sX-LDA predicts that Ca2Zn2OSe2F2 (I4/mmm, No. 139) has a calculated direct gap E_g,dir of 3.487 eV. r2SCAN gives ScWN3 (Ama2) (on the lattice of YWN3) a calculated direct gap E_g,dir of 1.378 eV. BLYP gives Zr4Au (I4/mmm) a DOS near E_F (about ±0.2 eV) of 1.000 states/eV per atom. r2SCAN gives ordered CoS0.5Te0.5 (P-4m2, No. 115) an enthalpy of formation of -0.13 eV per atom. r2SCAN gives MgYPdAg (F-43m, No. 216) (remark: without LO-TO splitting) a maximum zone-center phonon frequency (no LO-TO splitting) of 219 1/cm. r2SCAN gives VGa (Cmcm, No. 63) (+0.75% equibiaxial strain in (001)) a longest V–neighbour distance in the first coordination sphere of 2.880 angstrom and a strain perpendicular to the (001) plane of -0.758 %. MACE-MPA-0 (machine-learned potential) gives CoPdCu (Imm2) an enthalpy of formation of 0.08 eV per atom. HSE06 gives Ca2Al3 (Immm) an average volume per atom of 24.7 A^3/atom. HISS gives 4H hexagonal silver (+2.4% [11-20] uniaxial strain, lateral dimensions fixed) a softest optical mode frequency at q = 0 (negative if unstable) of 42.43 1/cm. MACE-MPA-0+D3(BJ) (machine-learned potential) predicts that Se4O9 (R-3, No. 148) (remark: without LO-TO splitting) has a maximum zone-center phonon frequency (no LO-TO splitting) of 751 1/cm. r2SCAN0 predicts that Na3YO3 (Pm-3m, No. 221) has an average volume per atom of 14.1 A^3/atom. PBEsol predicts that LaIrGe2Si (I4mm, No. 107) (remark: without LO-TO splitting) has a maximum zone-center phonon frequency (no LO-TO splitting) of 384 1/cm. r2SCAN gives aluminum nitride (AlN) (R3m, No. 160) ([0001] axis strained uniaxially by -0.8%) an a-axis length of 3.098 angstrom, a c-axis length of 37.35 angstrom, a ρ of 3.289 g/cm³, an avg. NN distance r_NN of 1.884 angstrom, a minimum first-shell coordination distance d_min of N of 1.879 angstrom and a longest N–neighbour distance in the first coordination sphere of 1.891 angstrom. Experimentally, unstrained AlN (wurtzite, P63mc) has a density of 3.26 g/cm³ (300 K). PBEsol predicts that PdPt3B2 (Pm, No. 6) has an average volume per atom of 12.8 A^3/atom. BEEF-vdW gives Zn6Ag2B (Fm-3m, No. 225) (remark: doubtful) a DOS near E_F (about ±0.2 eV) of 0.381 states/eV per atom. HSEsol gives MoRu (Pmmn, No. 59) a DOS near E_F (about ±0.4 eV) of 0.724 states/eV per atom. PBEsol gives KCu3Se2 (P-3m1, No. 164) (remark: doubtful: two programs disagree under PBEsol) an average volume per atom of 24.6 A^3/atom. r2SCAN gives BaPbTi3O8 (Cm, No. 8) an electron effective mass of 2.22 m_0. PET-OMat-S+D3(BJ) (machine-learned potential) predicts that SbSe (P-3m1, No. 164) (remark: without LO-TO splitting) has a maximum zone-center phonon frequency (no LO-TO splitting) of 198 1/cm. WC predicts that BeZnS2 (P3m1) has an enthalpy of formation of -0.93 eV per atom. optPBE-vdW gives ordered SrAl3.5Ga0.5S7 (P1, No. 1) an electron effective mass of 0.61 m_0. HSE06 predicts that B5N3PAs (Imm2, No. 44) (remark: without LO-TO splitting) has a maximum zone-center phonon frequency (no LO-TO splitting) of 1067 1/cm. TM gives sodium hexafluorotantalate (NaTaF6) (Fm-3m, No. 225) (remark: doubtful) an electron effective mass of 6.80 m_0. PBEsol predicts that Au3InAl2 (P4/mmm, No. 123) has an enthalpy of formation of -0.24 eV per atom.